Computed values

OFR2 gives Mg4Au3Ga (P4/mmm) a density of states within about 0.2 eV of the Fermi energy of 0.285 states/eV per atom.
PBEsol+SOC gives half-Heusler SnPtSc a density of states within about 0.2 eV of the Fermi energy of 0.867 states/eV per atom and a mean magnitude of the group velocity on the Fermi surface of 3.256 10⁵ m/s.
DFT-r2SCAN predicts that the (10-10) surface of Sr6RhGa2 (P-62m) (7.6 Å film) has a density of states within about 0.2 eV of the Fermi energy of 0.865 states/eV per atom.
N12 predicts that the (10$\bar{1}$0) facet of AlY$_6$Te$_2$ (P$\bar{6}$2m) (21.3 Å thick film) has a density of states within about 0.2 eV of the Fermi energy of 1.317 states/eV per atom.